Computed values

KAc(SO4)2 (P-1) by r2SCAN -> mean Bader basin volume (K) 18.4 Å³, mean Bader basin volume (Ac) 21.2 Å³, mean Bader basin volume (S) 3.4 Å³, mean Bader basin volume (O) 15.1 Å³
LiV6O13 (C2/m) by r2SCAN+U -> mean Bader basin volume (Li) 3.8 Å³, mean Bader basin volume (V) 7.1 Å³, mean Bader basin volume (O) 13.6 Å³
K6Cu2O5 (C2/m) by r2SCAN+U -> mean Bader basin volume (K) 20.8 Å³, mean Bader basin volume (Cu) 16.7 Å³, mean Bader basin volume (O) 18.5 Å³
V2WRu (P4/mmm) by r2SCAN -> mean Bader basin volume (V) 9.7 Å³, mean Bader basin volume (W) 18.1 Å³, mean Bader basin volume (Ru) 18.1 Å³
BaLa2In3 (P4/mmm) by r2SCAN -> mean Bader basin volume (Ba) 30.7 Å³, mean Bader basin volume (La) 26.7 Å³, mean Bader basin volume (In) 38.8 Å³
Tl2MoI4Cl2 (P-1) by r2SCAN+U+rVV10 -> mean Bader basin volume (Tl) 31.1 Å³, mean Bader basin volume (Mo) 15.7 Å³, mean Bader basin volume (I) 42.1 Å³, mean Bader basin volume (Cl) 28.3 Å³
BaInIO6 (P312) by r2SCAN -> mean Bader basin volume (Ba) 26.3 Å³, mean Bader basin volume (In) 12.1 Å³, mean Bader basin volume (I) 8.5 Å³, mean Bader basin volume (O) 16.2 Å³
Y5Sb4Te (Immm) by r2SCAN+rVV10 -> mean Bader basin volume (Y) 16.9 Å³, mean Bader basin volume (Sb) 42.2 Å³, mean Bader basin volume (Te) 41.3 Å³
MgGaF5 (P212121) by r2SCAN -> mean Bader basin volume (Mg) 4.6 Å³, mean Bader basin volume (Ga) 6.6 Å³, mean Bader basin volume (F) 13.4 Å³
ZnCr2TiO6 (R3) by r2SCAN+U -> mean Bader basin volume (Zn) 9.0 Å³, mean Bader basin volume (Cr) 7.7 Å³, mean Bader basin volume (Ti) 7.0 Å³, mean Bader basin volume (O) 11.5 Å³
Sc3NbAl8 (R3m) by r2SCAN -> mean Bader basin volume (Sc) 12.4 Å³, mean Bader basin volume (Nb) 21.1 Å³, mean Bader basin volume (Al) 18.7 Å³
Ga6Al (P4/mmm) by r2SCAN -> mean Bader basin volume (Ga) 18.8 Å³, mean Bader basin volume (Al) 13.7 Å³
Rh5B4 (P63/mmc) by r2SCAN -> mean Bader basin volume (Rh) 14.2 Å³, mean Bader basin volume (B) 6.5 Å³
Cr2MnAl (P4mm) by r2SCAN -> mean Bader basin volume (Cr) 13.5 Å³, mean Bader basin volume (Mn) 15.0 Å³, mean Bader basin volume (Al) 11.4 Å³
Cs2Hg2PtBr8 (C2/m) by r2SCAN+rVV10 -> mean Bader basin volume (Cs) 36.7 Å³, mean Bader basin volume (Hg) 24.4 Å³, mean Bader basin volume (Pt) 24.1 Å³, mean Bader basin volume (Br) 35.5 Å³
RaPb3O4 (P-62c) by r2SCAN -> mean Bader basin volume (Ra) 28.6 Å³, mean Bader basin volume (Pb) 28.7 Å³, mean Bader basin volume (O) 15.1 Å³
Ba2InGa3 (Cm) by r2SCAN -> mean Bader basin volume (Ba) 28.2 Å³, mean Bader basin volume (In) 30.0 Å³, mean Bader basin volume (Ga) 26.4 Å³
K2U2O7 (P21/c) by r2SCAN -> mean Bader basin volume (K) 19.5 Å³, mean Bader basin volume (U) 14.9 Å³, mean Bader basin volume (O) 16.4 Å³
Tl2BaThSe4 (P2/m) by r2SCAN+rVV10 -> mean Bader basin volume (Tl) 33.2 Å³, mean Bader basin volume (Ba) 27.2 Å³, mean Bader basin volume (Th) 22.8 Å³, mean Bader basin volume (Se) 36.8 Å³
SrCa2Cu6 (P6/mmm) by r2SCAN -> mean Bader basin volume (Sr) 18.6 Å³, mean Bader basin volume (Ca) 14.6 Å³, mean Bader basin volume (Cu) 22.3 Å³
Rh6ZnGa5 (Cmmm) by r2SCAN -> mean Bader basin volume (Rh) 16.2 Å³, mean Bader basin volume (Zn) 10.3 Å³, mean Bader basin volume (Ga) 10.7 Å³
TiTaSn4 (I4/mcm) by r2SCAN -> mean Bader basin volume (Ti) 12.5 Å³, mean Bader basin volume (Ta) 18.2 Å³, mean Bader basin volume (Sn) 26.1 Å³
La2MnSb4 (P-4m2) by r2SCAN+rVV10 -> mean Bader basin volume (La) 23.4 Å³, mean Bader basin volume (Mn) 16.0 Å³, mean Bader basin volume (Sb) 35.2 Å³
La2NiN (Cmcm) by r2SCAN -> mean Bader basin volume (La) 22.5 Å³, mean Bader basin volume (Ni) 19.9 Å³, mean Bader basin volume (N) 17.0 Å³